Task: estimate the r²SCAN result for Co15Mn2Y2 (R-3m, No. 166).
Answer: largest atomic moment 3.49 μB, magnetisation 1.50 T, size of the spin polarisation at Fermi level 45 % and lead of parallel spins over the best other order 112 meV per magnetic atom

Q: What does r2SCAN+U give for CrRbF6 (R-3, No. 148) (remark: the magnetic order is undecided)?
A: The largest atomic moment is 0.87 μB, the magnetisation is 0.10 T and the lead of parallel spins over the best other order is 0.0 meV per magnetic atom.